Simulation summary

CaIrFeGe2 (space group I-4m2, #119), Cu substitutional on Fe, sublattice concentration 1/5 by HSE06 (remark: doubtful: it includes the strain energy of another functional's geometry) → substitution energy E_sub 0.1 eV
rutile SnO2 (space group P42/mnm), Ta substituting for Sn, 1 in 8 by r2SCAN → substitution energy E_sub -2.8 eV